With SevenNet-0 (machine-learned potential), we obtain for Sc2PtAl4Ge2 in I4/mmm a formation enthalpy of -0.7 eV per atom.
Calculations on ordered Ga2.5Al0.5NSb2 in C2 with GGA-PBEsol yield a formation enthalpy of -0.1 eV per atom.
Calculations on PtPd3Ge2Si2 in P4mm with GGA-PBEsol yield a formation enthalpy of -0.5 eV per atom.
Calculations on SmSeF in P4/nmm with r²SCAN (remark: doubtful: it includes the strain energy of another functional's geometry) yield a formation enthalpy of -3.0 eV per atom.